* Au₈InGa₂ (C2/m, #12): r2SCAN meta-GGA imaginary dielectric function ε2 (interband only) at 3 eV 7.9, imaginary dielectric function ε2 (interband only) at 5 eV 4.9